Task: estimate the r²SCAN+rVV10 with HSE06 band edges result for the Ni₃Se₂(01-12)/Ba₃W₂O₉(01-12) contact (remark: this method failed a lab check: a barrier's change between two metals on one substrate).
Answer: n-type Schottky barrier height 2.14 eV and p-type Schottky barrier height 2.78 eV

Task: estimate the r²SCAN+rVV10 with HSE06 band edges result for the CuTe(001)/ZnIn₂Te₄(100) contact (remark: this method failed a lab check: a barrier's change between two metals on one substrate).
Answer: n-type Schottky barrier height 0.408 eV and p-type Schottky barrier height 1.04 eV

Q: What does r²SCAN+rVV10 with HSE06 band edges give for 1L-SnSe₂ in contact with Pd(111) (remark: the sheet didn't stay whole; this method failed a lab check: a barrier's change between two contacts, against spectra)?
A: The n-type Schottky barrier height is 0.179 eV and the p-type Schottky barrier height is 1.26 eV.

Task: estimate the r²SCAN+rVV10 with HSE06 band edges result for the Nb(110)/tetragonal GeO₂(100) contact (remark: this method failed a lab check: a barrier's change between two metals on one substrate).
Answer: n-type Schottky barrier height -0.131 eV and p-type Schottky barrier height 3.88 eV